| compound | symmetry | case | method | remark | anisotropic component (A∥ − A_iso)/2 of the ⁹¹Zr hyperfine tensor [MHz] |
|---|---|---|---|---|---|
| monoclinic ZrO2 | P21/c | N on O's site next to N on O's site, charge +2, spin 1, on the O site with 3 Zr at a mean 2.09 Å and the O site with 3 Zr at a mean 2.09 Å, about C1 symmetry, nucleus: Zr with 5 O at 2.03 to 2.17 Å and 2 N at 2.23 to 2.38 Å, 2.23 Å from the atom with the most spin | HSE | the ground state is unsure; the isotropic part lacks core polarization | -5.08 |